[LAK on r²SCAN geometries] a-InGaZnO4 (cooling rate 3 K/ps), O atom (bonded to 1 In, 1 Ga and 2 Zn; 3.22 Å from the defect) at an O vacancy holding one H (charge +1; as H on metal; the missing O was bonded to 1 In, 1 Ga and 2 Zn; nearest metals Zn at 1.8 Å, In at 2.2 Å, Zn at 2.3 Å, Zn at 3.0 Å and Ga at 3.1 Å) (remark: such values missed their lab check; a learned potential made the glass): quadrupole coupling C_Q of ¹⁷O = 2.22 MHz